First-principles data

compound & space group & functional & bulk modulus [GPa] \\
\hline
barium lanthanum gallium oxide BaLaGaO$_{4}$ & P2$_{1}$2$_{1}$2$_{1}$ & DFT-r2SCAN & 107 \\
Mn15Ni16Sn & Fm-3m & DFT-r2SCAN & 148 \\